Crystal, Space group, System, Theory, Remark, N(E) within ~0.4 eV of E_F [states/eV per atom]
β1-Cu3Al, -, "Cd incorporated on the Al sublattice, Cd doping level: 25%", MS-B86bl, "doubtful: the k-mesh, or the interpolation on it, may be too coarse", 0.296
CePt3B, Pm-3m, -, DFT (PBEsol), "doubtful: the average over energy may be far from the value at the Fermi level itself, and can even change the other way", 2.092
γ-TiCu, No. 129, "Li incorporated on the Cu sublattice, Li doping level: 12.5%", HSEsol, -, 0.433
Nb8AsP7, No. 38, "S incorporated on the P sublattice (site 4 of 5), 1-in-14 replacement", r²SCAN+rVV10, -, 0.267